K<sub>2</sub>AcBiTe<sub>4</sub> [P2/m, No. 10]
functional: MACE-MPA-0 (machine-learned potential)
compression modulus: 24 GPa

ordered HfTa<sub>3</sub>Si<sub>0.5</sub>Ge<sub>1.5</sub> [C2, No. 5]
functional: SevenNet-0 (machine-learned potential)
compression modulus: 191 GPa

Zr<sub>6</sub>Co<sub>4</sub>AgAu [I4/mmm, No. 139]
functional: DFT (LDA)
compression modulus: 160 GPa

InAlGaBP<sub>4</sub> [Pm, No. 6]
functional: GFN1-xTB (tight binding)
compression modulus: 72 GPa

Sr<sub>2</sub>Pd<sub>6</sub>CuAg<sub>3</sub> [P-6m2, No. 187]
functional: MACE-MPA-0 (machine-learned potential)
compression modulus: 83 GPa

ScZr<sub>7</sub> [Immm, No. 71]
functional: PET-OMAD-S (machine-learned potential)
compression modulus: 81 GPa

IrNi2CuAl4 [Pmm2]
functional: SevenNet-0 (machine-learned potential)
remark: doubtful: it relaxed to a cell whose proportions differ from the given one's by over 8%
compression modulus: 155 GPa

CaTaGe [P4/nmm, No. 129]
functional: DFT-PBEsol
compression modulus: 69 GPa